Calculated properties

Compound, Space group, System, observed, Method, Result
AgAuSc, "I4mm, tetragonal", +2% [110] uniaxial strain, -, GGA-PBEsol, lowest zone-center optical phonon frequency (negative if imaginary) 103.0 cm-1
PtTe2, "P-3m1, trigonal", [1-100]–[11-20] shear strain: +0.75%, -, HSEsol, lowest zone-center optical phonon frequency (negative if imaginary) 115.3 cm-1
BaScZn4, Pmmm, -, -, GGA-PBEsol, lowest zone-center optical phonon frequency (negative if imaginary) 77.27 cm-1
Cd2Ge2BiAs3, "C2, monoclinic", -, -, r2SCAN meta-GGA, lowest zone-center optical phonon frequency (negative if imaginary) 35.70 cm-1
In2Te5, "C2/m, monoclinic", +0.75% [010] uniaxial strain, -, rVV10, lowest zone-center optical phonon frequency (negative if imaginary) 33.08 cm-1
Sr2Ba2AsSbCl2, "P2/m, monoclinic", -, -, r2SCAN meta-GGA, lowest zone-center optical phonon frequency (negative if imaginary) -38.94 cm-1
AgAuZr2, "Cmmm, orthorhombic", -, -, GGA-PBEsol, lowest zone-center optical phonon frequency (negative if imaginary) 67.53 cm-1; λ 0.745; electron MFP at 300 K 3.742 nm
Zn4CdMgTe6, "P3m1, trigonal", -, -, PET-OMAD-S (machine-learned potential), lowest zone-center optical phonon frequency (negative if imaginary) 21.52 cm-1; Tr(κ_L)/3 at 300 K 5.387 W/mK; κ_L perpendicular to c at 300 K 5.777 W/mK; c-axis lattice thermal conductivity at 300 K 4.607 W/mK; average κ_L at 300 K (isotopically pure) 5.541 W/mK
Sc3In2Al2N7, R-3m, -2% biaxial strain in the (0001) plane, -, GGA-PBEsol, lowest zone-center optical phonon frequency (negative if imaginary) 76.68 cm-1
YPO2S, P3m1, -, -, GGA-PBEsol, lowest zone-center optical phonon frequency (negative if imaginary) -312.7 cm-1; mean electronic dielectric constant ε_∞ 7.971; zero-frequency electronic refractive index (directional average) 2.823; Δn (n_e − n_o) -0.129
PbMgSe2, "P-3m1, trigonal", -, -, PET-OMAD-S (machine-learned potential), lowest zone-center optical phonon frequency (negative if imaginary) 62.85 cm-1
Pt2Nb, "Immm, orthorhombic", -, -, BEEF-vdW, lowest zone-center optical phonon frequency (negative if imaginary) 100.5 cm-1
CsSiS3, P-1, on the lattice of CsSiSe3, -, PET-OMat-S+D3(BJ) (machine-learned potential), lowest zone-center optical phonon frequency (negative if imaginary) 15.40 cm-1
NbYO4, "I41/amd, tetragonal", fixed YVO4 cell, -, r²SCAN+D3(BJ)-ATM, lowest zone-center optical phonon frequency (negative if imaginary) -98.25 cm-1; mean electronic dielectric constant ε_∞ 3.894; zero-frequency electronic refractive index (directional average) 1.973; Δn (n_e − n_o) 0.133
FeAs2, "I4/mcm, tetragonal", -, -, HISS, lowest zone-center optical phonon frequency (negative if imaginary) -101.4 cm-1
CaMg2BN3, "P63/mmc, hexagonal", -, -, SOGGA, lowest zone-center optical phonon frequency (negative if imaginary) 44.06 cm-1
InNiPt2, "P4/mmm, tetragonal", -, -, PET-OMat-S (machine-learned potential), lowest zone-center optical phonon frequency (negative if imaginary) 86.94 cm-1
PtRu4Hf, "F-43m, cubic", -, -, r2SCAN meta-GGA, lowest zone-center optical phonon frequency (negative if imaginary) -80.62 cm-1
InBa2AsO6, "Fm-3m, cubic", -, -, SevenNet-0 (machine-learned potential), lowest zone-center optical phonon frequency (negative if imaginary) 103.2 cm-1
Sc3Sb2Se, "Immm, orthorhombic", -, -, GGA-PBEsol, lowest zone-center optical phonon frequency (negative if imaginary) 58.79 cm-1
ZnMg3CdS2Te3, "Cm, monoclinic", -0.8% equibiaxial strain in (001), -, GGA-PBEsol, lowest zone-center optical phonon frequency (negative if imaginary) 38.22 cm-1
NbTiHfGe, "P4mm, tetragonal", fixed HfTiNbSn cell, -, GGA-PBEsol, lowest zone-center optical phonon frequency (negative if imaginary) 109.6 cm-1
Ga2MoVZr2, "P-4m2, tetragonal", -, -, r2SCAN meta-GGA, lowest zone-center optical phonon frequency (negative if imaginary) 115.4 cm-1
GaAl2InAsSb3, "Pm, monoclinic", -, -, PET-MAD-S 1.6 (machine-learned potential), lowest zone-center optical phonon frequency (negative if imaginary) 37.26 cm-1
Zr3SSe5, "P3m1, trigonal", +1% equibiaxial strain in (0001), -, HSE06+D3(BJ), lowest zone-center optical phonon frequency (negative if imaginary) 27.82 cm-1
B7P4Sb3, "R3m, rhombohedral", -, -, r2SCAN meta-GGA, lowest zone-center optical phonon frequency (negative if imaginary) 65.33 cm-1
In2GaAlP4, Cm, -3.6% biaxial strain in the (100) plane, -, r²SCAN+D4, lowest zone-center optical phonon frequency (negative if imaginary) 57.40 cm-1; mean electronic dielectric constant ε_∞ 8.809; zero-frequency electronic refractive index (directional average) 2.968
TiZr3O8, "P-43m, cubic", +1.6% equibiaxial strain in (001), -, r2SCAN meta-GGA, lowest zone-center optical phonon frequency (negative if imaginary) 119.8 cm-1; mean electronic dielectric constant ε_∞ 5.327; zero-frequency electronic refractive index (directional average) 2.308; Δn (n_e − n_o) 0.004
Al3AuZr2, "R-3m, rhombohedral", -, -, HSE06 hybrid DFT, lowest zone-center optical phonon frequency (negative if imaginary) 93.49 cm-1
Al2CaO4, "Fd-3m, cubic", -, "Al2CaO4 (P21/c): refractive index = 1.643 (at 589 nm, single value), size of the birefringence = 0.02 (single crystal, at 589 nm)", r2SCAN meta-GGA, lowest zone-center optical phonon frequency (negative if imaginary) 230.9 cm-1; mean electronic dielectric constant ε_∞ 3.143; zero-frequency electronic refractive index (directional average) 1.773; Δn (n_e − n_o) 0.000
NbZrN2, "P4/mmm, tetragonal", -, -, r2SCAN meta-GGA, lowest zone-center optical phonon frequency (negative if imaginary) 131.8 cm-1
PbZn2SeS3, "Cm, monoclinic", -, -, GGA-PBEsol, lowest zone-center optical phonon frequency (negative if imaginary) 70.35 cm-1